Simulation summary

According to HSE06 ΔSCF on r²SCAN geometries, an O atom (neighbours Ga at 1.88 Å (which has 4 O), Ga at 1.94 Å (4 O), Zn at 2.18 Å (4 O), In at 2.31 Å (5 O); 2.68 Å from the defect) at an O vacancy (charge +2; the missing O was bonded to 1 In, 2 Ga and 1 Zn; nearest metals In at 2.2 Å, Zn at 2.4 Å, Ga at 2.5 Å, Ga at 2.8 Å and In at 3.1 Å) in amorphous phase of InGaZnO4 (3 K/ps quench) (remark: not checked against measurements; a learned potential made the glass; without the cell's charged background, about 0.2 eV higher per unit of positive charge) has an O 1s XPS binding energy shift vs. the mean over O atoms in the defect-free film of 0.56 eV.